Calculated properties

amorphous phase of SnO₂, reaction Sn-O + HBr → Sn-Br + H-O of one molecule with one Sn-O bond, attack on Sn bonded to 6 O, cleaving one typical 2.05 Å bond to O that links 3 Sn, at 102° and 130° to that bond / r2SCAN on r2SCAN+rVV10 geometries (remark: the same calculation in r2SCAN+rVV10 missed its lab check on reaction energies; a learned potential made the glass; other bonds change too; the search is unsure in glasses with a metal; includes a lasting rearrangement of the glass) / reaction energy ΔE referenced to the isolated molecule and the bare glass, negative if favorable 3.05 eV
H₂O* → OH* + H* on Mo(321) precovered with 2.7 CH₂CHCH₂/nm², in-plane cell area 1.11 nm² / RPBE//rev-vdW-DF2 (remark: not checked against measurements; the layer rearranges into a higher form than its reference, and a lower one may exist) / ΔE_rxn (species adsorbed separately) -1.46 eV
Si0.5Ge0.5(100)-(2×1), with one Cl on each dimer atom, etch step Cl(g) → Cl (on its neighbour Si), with none of the surface's bonds parted (the first reaction of Cl• near the Si-Si back bond of (*GeCl)(*Si)2SiCl), near the site: one Si atom starts bonded to Si at 2.35, Ge at 2.38, Ge at 2.40, Ge at 2.40 Å, 1.22 nm² cell / RPBE//r2SCAN+rVV10 (remark: not checked against measurements; its electronic state is in doubt; one random arrangement of the alloy; without the halogen atom's spin-orbit coupling) / energy of reaction, separated reactants to product -1.22 eV
the reaction Si3H8* → SiH3SiH2SiH2* + H* on Ni/Si-terminated NiSi(111) precovered with 1.9 (EtCp) per nm², 1.54 nm² cell / r2SCAN+rVV10//rev-vdW-DF2 (remark: not checked against measurements) / ΔE_rxn (species adsorbed separately) -1.22 eV
the reaction N2O* → NO* + N* on Rh(111) precovered with 9.9 CO per nm², 1.01 nm² cell / rev-vdW-DF2 (remark: not checked against measurements) / ΔE_rxn (species adsorbed separately) -0.65 eV
amorphous InGaZnO4, reaction Zn-O + HBr → Zn-Br + H-O of one molecule with one Zn-O bond, at one 1.92 Å bond picked for a low transition state, with the attacked Zn bonded to 4 O, and the leaving O to 2 Ga and 1 Zn at angles of 122° and 123° to the bond / PBE0-D3(BJ) on r2SCAN+rVV10 geometries (remark: the same calculation in r2SCAN+rVV10 missed its lab check on reaction energies; a learned potential made the glass; other bonds change too; the search is unsure in glasses with a metal; the molecule falls apart with no barrier; the attacked bond doesn't fully break; includes a lasting rearrangement of the glass) / reaction energy ΔE referenced to the isolated molecule and the bare glass, negative if favorable -0.51 eV
the reaction CH3C* → CH2C* + H* on Al/Ru-terminated RuAl(110) / rev-vdW-DF2 (remark: not checked against measurements) / ΔE_rxn (species adsorbed separately) 0.10 eV
conversion of Al(CH₃)* + H* to Al* + CH₄* over the platinum (111) surface / r2SCAN+rVV10//rev-vdW-DF2 (remark: this method puts whole depositions too far uphill) / ΔE_rxn (species adsorbed separately) 0.86 eV
amorphous phase of ZrSiO₄, reaction Si-O + NH3 → Si-NH2 + H-O of one molecule with one Si-O bond, site-averaged over 3 representative bonds / rev-vdW-DF2 on r2SCAN+rVV10 geometries (remark: the same calculation in r2SCAN+rVV10 missed its lab check on reaction energies; a learned potential made the glass; the search is unsure in glasses with a metal) / reaction energy ΔE referenced to the isolated molecule and the bare glass, negative if favorable 1.05 eV
dissociation of adsorbed SiH₃Cl into adsorbed SiH₃ and adsorbed Cl on Ni-terminated δ-Ni₂Si(100), axes ordered b < a < c, at a CO precoverage of 5.7 nm⁻², in-plane cell area 1.05 nm² / optB88-vdW//rev-vdW-DF2 (remark: not checked against measurements; the layer rearranges into a higher form than its reference, and a lower one may exist; it may split as it lands) / ΔE_rxn (species adsorbed separately) 0.04 eV
decomposition of *CCHC to *CHC and *C on O-modified Ir(211) (O adatom coverage 5.5 nm⁻²), in-plane cell area 1.09 nm² / optB88-vdW//rev-vdW-DF2 (remark: not checked against measurements) / ΔE_rxn (species adsorbed separately) -0.48 eV
(001)-(2×1) surface of Ge, clean away from the reaction site, reaction SiH2Cl* → SiHCl* + H* (decomposition of an adsorbed fragment; the group's H moves to a surface Ge atom that is three or more bonds from its site, and its Si atom bonds to a surface Ge atom that is two bonds from its site) at the two atoms of one dimer (Ge-SiH2Cl and Ge-Cl), A = 2.56 nm² per surface cell / HSE06-D3(BJ)//r2SCAN+rVV10 (remark: not checked against measurements; a state with two lone dangling bonds may have a lower, spin-polarized form; other bonds change too; the reference surface relaxed to a lower form) / net energy change on reaction, ΔE 0.50 eV
amorphous Si₃N₄ surface terminated with 4.3 NH₂ and 4.3 NH per nm², etch step (*N)2(*NH)SiF + HF(g) + NH3(g) → (*N)2SiF2 + *NH2 + NH3(g) (HF breaking the Si-N back bond (to *NH), with NH3 as the proton's relay), attack on the 1.70 Å bond of the Si with pre-reaction bonds to F (1.61 Å) and N (1.70, 1.78, 1.82 Å), in a cell of 1.16 nm² / HSE06-D3(BJ)//r2SCAN+rVV10 (remark: not checked against measurements; one patch of a glass that a learned potential made; one site of one small amorphous model; other bonds change too; the surface is metastable, as it has a lower form) / ΔE on going from isolated reactants to isolated products at the preferred site among those tested 1.23 eV
the reaction Ni(CH3N(CH3)CH2C(CH3)O)(dmap)* → Ni(dmap)* + CH3N(CH3)CH2C(CH3)O* on Al-terminated NiAl(100), dmap: 1-dimethylamino-2-propoxide / optB88-vdW//rev-vdW-DF2 (remark: this method puts whole depositions too far uphill; close to its periodic image, so may depend on the cell's size) / ΔE_rxn (species adsorbed separately) -1.10 eV
reaction Hf(HN(CH3)2)(N(CH3)2)3(NH2)* → Hf(N(CH3)2)3(NH2)* + HN(CH3)2* on Hf/N-terminated HfN(100) / rev-vdW-DF2 (remark: this method puts whole depositions too far uphill) / ΔE_rxn (species adsorbed separately) -0.73 eV
reaction Co(EtCp)2* + H* → Co(EtCp)* + EtCpH* on Co/Si-terminated CoSi2(110), EtCpH: 1-ethylcyclopentadiene / r2SCAN+rVV10//rev-vdW-DF2 (remark: this method puts whole depositions too far uphill) / ΔE_rxn (species adsorbed separately) -2.09 eV
the reaction AlF2* → AlF* + F* on Al-terminated D023-ZrAl3(110) / RPBE//rev-vdW-DF2 (remark: this method puts whole depositions too far uphill) / ΔE_rxn (species adsorbed separately) 0.29 eV
elementary step AlH(CH₃)₂* ⟶ AlH(CH₃)* + CH₃* on Al₃Ta(110) (Al termination) precovered with 8.6 CH₃O/nm², in-plane cell area 1.4 nm² / RPBE//rev-vdW-DF2 (remark: this method puts whole depositions too far uphill; the surface itself rearranges; the layer rearranges into a higher form than its reference, and a lower one may exist; an adsorbed state may be short-lived; the layer rearranges into a lower form than its reference; the layer has a lower arrangement that the search missed) / ΔE_rxn (species adsorbed separately) 0.62 eV
α-AlF₃(01-12) at the hexacoordinated surface site, ligand transfer F* + AlCl(CH3)2 → CH3* + AlFCl(CH3), which hands CH3 to a top Al atom (originally bonded to 6 F; already with 1 CH3 in place of as many F), surface area of 1.92 nm² per cell / rev-vdW-DF2//r2SCAN+rVV10 (remark: not checked against measurements; the product has a lower form) / energy change of reaction, separated reactants to products after desorption 1.93 eV / energy of the desorbed gaseous product relative to its adsorbed state 2.23 eV
m-ZrO₂(-111) with a fluorinated surface holding 18.0 F atoms per nm², etch step *ZrF4 + HCl(g) → *ZrF4-Cl + H (on 1 O), where Cl is shared with Zr (HCl splitting its H-Cl bond), Zr site with starting neighbours O 1.97, O 1.99, O 2.24, F 2.02, F 2.07, F 2.16, F 2.36 Å, cell area 1.33 nm² / rev-vdW-DF2//r2SCAN+rVV10 (remark: not checked against measurements; the product is barely a minimum; the surface is metastable, as it has a lower form) / relative energy of the product (separated reactants = 0) 1.21 eV
dissociation of adsorbed SiH₂Cl₂ into adsorbed SiH₂Cl and adsorbed Cl on the Si-terminated (011) surface of PtSi (b < a < c setting) precovered with 17.7 Pt per nm², in-plane cell area 1.58 nm² / RPBE//rev-vdW-DF2 (remark: not checked against measurements; an adsorbed state may be short-lived; it may split as it lands) / ΔE_rxn (species adsorbed separately) -0.77 eV
fluorinated α-Al2O3(0001), with 10.2 F per nm², ligand transfer F* + Al(CH3)3 → CH3* + AlF(CH3)2, which hands CH3 to a top Al atom (originally bonded to 2 O and 2 F; already with 2 CH3 in place of as many F), 1.37 nm² cell / HSE06-D3(BJ)//r2SCAN+rVV10 (remark: not checked against measurements; a state may be metastable; the starting surface has a lower form) / energy change of reaction at infinite separation of reactants and products, using the lowest-energy form of the surface found 1.12 eV
CF₃C(O)CC(CF)O* → CC(O)CC(CF₃)O* + F* on θ-CuAl₂(101) (Al/Cu-terminated) / r2SCAN+rVV10//rev-vdW-DF2 (remark: not checked against measurements) / ΔE_rxn (species adsorbed separately) -2.39 eV
clean w-ZnO(10-10), reaction TiCl3* → TiCl2* + Cl* (further dissociation; following TiCl4 → TiCl3* + Cl*; the grafted Ti is bonded to two O of the surface), A = 1.34 nm² per surface cell / HSE06-D3(BJ)//r2SCAN+rVV10 (remark: not checked against measurements) / net energy change on reaction, ΔE -0.74 eV / reaction energy to the product, at the best site found -1.09 eV